r²SCAN run on amorphous In0.81W0.13Zn0.06O1.665 (remark: a learned potential made the glass) finished: static dielectric constant = 17.8
r²SCAN with HSE06's shift run on amorphous Zr0.57Si0.26Hf0.17O2 (remark: a learned potential made the glass) finished: calculated Tauc gap = 5.29 eV, refractive index at 633 nm = 2.029
r²SCAN with HSE06's shift run on amorphous Hf0.6Al0.16Zr0.16La0.08O1.88 (remark: a learned potential made the glass) finished: calculated Tauc gap = 5.42 eV, refractive index at 633 nm = 2.063
r²SCAN with HSE06's shift run on amorphous Al0.7Hf0.19Ti0.11O1.65 (remark: a learned potential made the glass) finished: calculated Tauc gap = 4.58 eV, refractive index at 633 nm = 1.843
r²SCAN run on amorphous Si61La34Al5 oxynitride with 56% N (remark: a learned potential made the glass) finished: static dielectric constant = 14.2
a learned potential run on amorphous Si0.59Ta0.3La0.11O2.095 finished: density = 4.176 g/cm³, number density = 65.07 atoms/nm³, mean coordination of the cations = 4.73
r²SCAN run on amorphous Zr0.35Hf0.34Y0.31OxNy (N/(N+O) = 0.49) (remark: a learned potential made the glass) finished: static dielectric constant = 25.5
r²SCAN with HSE06's shift run on amorphous Ge28S72 (remark: a learned potential made the glass; this method failed a lab check: Tauc gap, between like materials) finished: calculated Tauc gap = 2.28 eV
r²SCAN run on amorphous Hf86Ti9La5 oxide (remark: a learned potential made the glass) finished: static dielectric constant = 21.4
r²SCAN+rVV10 run on amorphous Ti0.63Nb0.24La0.13O2.055 (remark: a learned potential made the glass) finished: density = 4.457 g/cm³, Young's modulus = 107 GPa, mean coordination of the cations = 5.91, mean bond length = 2.048 Å, formation energy = -3.26 eV/atom
r²SCAN with HSE06's shift run on amorphous Ge36S64 (remark: a learned potential made the glass) finished: refractive index at 1550 nm = 2.190
r²SCAN run on amorphous Sn0.38In0.35Si0.27O1.825 (remark: a learned potential made the glass) finished: static dielectric constant = 12.4
r²SCAN with HSE06's shift run on amorphous Si29Ga28In22Al21 oxide (remark: a learned potential made the glass) finished: refractive index at 633 nm = 1.765
r²SCAN with HSE06's shift run on amorphous Si0.58Al0.33Sr0.09OxNy (N/(N+O) = 0.27) (remark: a learned potential made the glass) finished: calculated Tauc gap = 5.43 eV, refractive index at 633 nm = 1.707
r²SCAN+rVV10 run on amorphous Al0.6Hf0.28Si0.12OxNy (N/(N+O) = 0.3) (remark: a learned potential made the glass) finished: density = 5.283 g/cm³, Young's modulus = 163 GPa, mean coordination of the cations = 4.70, mean bond length = 1.913 Å, formation energy = -2.70 eV/atom
r²SCAN+rVV10 run on amorphous Al56Hf39Ti5 oxide (remark: a learned potential made the glass) finished: density = 6.114 g/cm³, Young's modulus = 152 GPa, mean coordination of the cations = 5.35, mean bond length = 1.954 Å, formation energy = -3.43 eV/atom
r²SCAN run on amorphous Si63B24Al13 oxynitride with 63% N (remark: a learned potential made the glass) finished: static dielectric constant = 6.75
r²SCAN with HSE06's shift run on amorphous Ge45As16Se39 (remark: a learned potential made the glass; this method failed a lab check: Tauc gap, between like materials) finished: calculated Tauc gap = 0.594 eV
r²SCAN with HSE06's shift run on amorphous Ge25S34Se33Si8 (remark: a learned potential made the glass; this method failed a lab check: Tauc gap, between like materials) finished: calculated Tauc gap = 1.76 eV
r²SCAN run on amorphous Al40Sn35Zn25 oxide (remark: a learned potential made the glass) finished: static dielectric constant = 12.9
r²SCAN with HSE06's shift run on amorphous Al0.75Si0.25O1.625 (remark: a learned potential made the glass) finished: calculated Tauc gap = 5.83 eV, refractive index at 633 nm = 1.643
r²SCAN run on amorphous Al0.55Si0.45OxNy (N/(N+O) = 0.3) (remark: a learned potential made the glass) finished: static dielectric constant = 7.58
r²SCAN with HSE06's shift run on amorphous Ta67Bi17Si16 oxide (remark: a learned potential made the glass) finished: calculated Tauc gap = 4.40 eV, refractive index at 633 nm = 2.094
r²SCAN with HSE06's shift run on amorphous Ga8Ge18Sb16Se58 (remark: a learned potential made the glass) finished: refractive index at 1550 nm = 2.970